Simulation summary

At the rev-vdW-DF2 level, HfPtS4 (P2/m, #10) shows an atomic volume of 20.3 Å³/atom.

According to DFT-PBEsol, a 2D slab of Sb2Se3 (ε_biax = +1% in plane) has an E_vac − E_CBM of 4.54 eV.